DFT results

formula & symmetry & case & functional & remark & surface energy γ [J/m2] & measured \\
\hline
(110) SC16 GaAs surface & - & 12.2 Å film & PET-OMAD-S+D3(BJ) (machine-learned potential) & - & 1.05 & GaAs (F-43m): surface energy = 0.76 J/m² (single crystal, (110) face, double cantilever beam) \\
(100) ZrSiS surface & #129 & 10.5 Å film & DFT-PBEsol & doubtful: it includes the strain energy of another functional's geometry & 1.79 & - \\